Calculated properties

BiBaNa (P63/mmc)
functional: r²SCAN+rVV10
calculated density: 5.68 g cm⁻³
cohesive energy per atom: 2.90 eV atom⁻¹

In2ZnPd3 (P-3m1)
functional: r2SCAN meta-GGA
magnetization M: 0.00 μ_B/atom